DFT results

LAK on r2SCAN geometries predicts that an O atom (bonded to 2 In and 1 Zn; 2.90 Å from the defect) at interstitial H (charge -1; as a hydroxyl; nearest metals Zn at 2.5 Å, Zn at 2.6 Å, In at 2.7 Å, In at 2.7 Å and In at 2.8 Å) in amorphous oxide of In and Zn in the atomic ratio 5:1 (remark: such values missed their lab check; a learned potential made the glass; it may ionize in a larger cell; metals trap two of the electrons, and in HSE06 such forms are almost never as stable as charge +1) has a nuclear quadrupole coupling constant C_Q of ¹⁷O of 4.13 MHz.
HSE06 on r2SCAN geometries gives an O atom (bonded to 4 In; 2.85 Å from the defect) at interstitial H (charge +1; as a hydroxyl; nearest metals In at 2.5 Å, In at 2.6 Å, In at 2.7 Å, In at 2.8 Å and In at 2.9 Å) in amorphous-phase In2O3 (remark: such values missed their lab check; a learned potential made the glass) a nuclear quadrupole coupling constant C_Q of ¹⁷O of -0.45 MHz.
HSE06 on r2SCAN geometries gives an O atom (bonded to 2 In, 1 Ga and 1 Zn at 1.91 to 2.28 Å) in amorphous In-Ga-Zn-O (In:Ga:Zn = 2:1:2) (quenched structure 7, no defects) (remark: such values missed their lab check; a learned potential made the glass) a nuclear quadrupole coupling constant C_Q of ¹⁷O of 1.72 MHz.
HSE06 on r2SCAN geometries predicts that an O atom (bonded to 2 In, 1 Ga and 1 Zn; 3.07 Å from the defect) at an O vacancy holding one H (charge +1; as H on metal; the missing O was bonded to 2 Ga and 1 Zn; nearest metals Ga at 1.8 Å, Zn at 1.9 Å, Ga at 2.8 Å, Ga at 3.2 Å and In at 3.5 Å) in amorphous In-Ga-Zn-O (In:Ga:Zn = 10:1:1) (remark: such values missed their lab check; a learned potential made the glass) has a nuclear quadrupole coupling constant C_Q of ¹⁷O of 4.32 MHz.